Simulation summary

Q: What does r2SCAN give for hexagonal LaPt2Sn (space group P63/mmc)?
A: The field gradient Vzz (Pt) is 9.69 ×10²¹ V/m² and the field gradient's asymmetry (Pt) is 0.00.

Task: estimate the r2SCAN result for tetragonal CaLaY2Co (space group P4/mmm).
Answer: resistivity times mean free path along worst axis 26.5 ×10⁻¹⁶ Ω m²

Q: What does HSE06 give for rhombohedral Ra4YIr3O12 (space group R-3m)?
A: The calculated least direct gap is 1.03 eV.

Q: What does r2SCAN shifted to the HSE06 gap give for orthorhombic Sr2BeUS5 (space group Cmc21)?
A: The direct absorption at 589 nm is 0.53 per μm and the efficiency of an ideal solar cell 0.5 μm thick by direct absorption is 19.2 %.